Computed values

[r2SCAN meta-GGA] orthorhombic LaMgH5 (lanthanum magnesium hydride) (Cmcm, no. 63): shortest Mg–H bond length = 1.89 Å, shortest La–H bond length = 2.45 Å